{"compound": "a 5-atom Ru cluster on bare ZrN(100)", "system": "unreacted with the surface", "method": "DFT-PBEsol", "remark": "the same calculation in r2SCAN+rVV10 missed its lab check", "energy of the heaped or upright form less the flat-lying form [eV]": -1.34}
{"compound": "2-atom W cluster on α-cristobalite SiO2(101) at 4.9 Cl nm⁻²", "system": "adsorption only, no surface reaction", "method": "r2SCAN+rVV10", "remark": "this method missed its lab check; rests on an intact structure that is metastable against reacting with the surface", "energy of the heaped or upright form less the flat-lying form [eV]": 0.11}
{"compound": "a 2-atom Mn cluster on monolayer h-BN", "system": "unreacted with the surface", "method": "DFT-PBEsol", "remark": "the same calculation in r2SCAN+rVV10 missed its lab check", "energy of the heaped or upright form less the flat-lying form [eV]": -0.26}
{"compound": "a 2-atom Ru cluster on bare MgO(100)", "system": "unreacted with the surface", "method": "DFT-PBEsol", "remark": "the same calculation in r2SCAN+rVV10 missed its lab check", "energy of the heaped or upright form less the flat-lying form [eV]": 0.75}